First-principles data

Q: What does HSE06 at r2SCAN's lattice give for the vacancy–phosphorus complex (V_{Cd}–P_{Te}) in zinc-blende CdTe in F-43m, No. 216 (charge -2, C3v symmetry)?
A: The average P–Cd bond length (3 bonds of the defect P, 64-site supercell, single k-point) is 2.532 Å.